Simulation summary

We ran r²SCAN+rVV10 on a free-standing (111) slab of polar orthorhombic (Pca21) Hf₀.₅Zr₀.₅O₂ with 8 cation layers (polar axis c, Hf and Zr in alternate planes, bare) (remark: not checked against measurements) and found that its mean Bader charge of the cations in cation layer 7 from the face the polarization points toward is 2.68 e and its mean Bader charge of the cations in cation layer 8 from the face the polarization points toward is 2.64 e.
We ran r²SCAN+rVV10 on a free-standing (101) film of 8 cation layers cut from polar orthorhombic (Pca21) ZrO2 (polar axis c, with 4 H2O taken up on each face and 1 × (H⁺ taken off on the positive face and H⁺ added on the negative face) per 37 Å² cell) (remark: not checked against measurements) and found that its mean Bader charge of the cations in cation layer 7 from the face the polarization points toward is 2.68 e and its mean Bader charge of the cations in cation layer 8 from the face the polarization points toward is 2.68 e.
We ran r²SCAN+rVV10 on a free-standing (101) slab of polar orthorhombic (Pca21) HfO₂ with 8 cation layers (polar axis c, in-plane lattice relaxed, with areas as cut, with 1 × (OH⁻ added on the positive face and H⁺ added on the negative face) per 36 Å² cell) (remark: not checked against measurements) and found that its mean Bader charge of the cations in cation layer 7 from the face the polarization points toward is 2.65 e and its mean Bader charge of the cations in cation layer 8 from the face the polarization points toward is 2.60 e.